{"compound": "cubic boron nitride", "system": "Si-on-B substitution adjacent to a B-site vacancy, charge +1, spin 3/2, about Cs symmetry, nucleus: B with 4 N at 1.52 to 1.57 Å, 4.13 Å from the atom with the most spin, mean of 2 alike", "method": "r²SCAN on HSE06 geometries", "¹¹B quadrupolar coupling constant CQ [MHz]": 0.45, "Voronoi spin population of the atom [electrons]": -0.007}